r2SCAN molecular dynamics predicts that the recoil ejection of SiO from the surface of initially bare β-Si3N4(10-10), then modified (2 N replaced by 3 O: 3.0 per nm²) (kick along the outward normal to the group SiO as a whole with ligands that it shared with its neighbours, which has 1 Si-N, 2 Si-O and 1 O-Si bonds to the surface and whose Si lies 1.04 Å below the highest atom, 1.32 nm² cell at 0 K, one trajectory after a recoil of 20.83 eV) has a backward pull on the SiO unit 5.82 fs into the trajectory of 13.87 eV/Å, a backward pull on the SiO unit 12.78 fs into the trajectory of 11.81 eV/Å, a backward pull on the SiO unit 20.83 fs into the trajectory of 6.03 eV/Å, a backward pull on the SiO unit 32.38 fs into the trajectory of 3.86 eV/Å, a backward pull on the SiO unit 46.4 fs into the trajectory of 1.57 eV/Å and a backward pull on the SiO unit 63.45 fs into the trajectory of 1.17 eV/Å.